Simulation summary

amorphous InGaZnO₄ with an O vacancy, quenched at a rate of 270 K/ps, S6 (168-atom structural model) / DD-PBE0 + transition-state theory with r2SCAN prefactors (remark: a learned potential made the glass; not checked against measurements) / log10 of the defect diffusion coefficient in cm²/s at 100 °C, with the Fermi level at the CBM and trapping at charge 0: -24.6 / log10 of the defect diffusion coefficient in cm²/s at 200 °C, with the Fermi level at the CBM and trapping at charge 0: -19.6 / log10 of the defect diffusion coefficient in cm²/s at 300 °C, with the Fermi level at the CBM and trapping at charge 0: -16.3 / log10 of the defect diffusion coefficient in cm²/s at 400 °C, with the Fermi level at the CBM and trapping at charge 0: -13.9